Mn diffusion along the Σ5 (310)[001] symmetric tilt grain boundary in fcc Rh was studied in DFT-r2SCAN (remark: this method missed its lab check), where its energy of the substitutional Mn above the most stable state of Mn there equals 0.00 eV, its energy of the pair of substitutional Mn and a vacancy on Rh sites above the most stable state of Mn there equals 1.29 eV and its energy of the Mn interstitial or interstitialcy above the most stable state of Mn there equals 0.84 eV.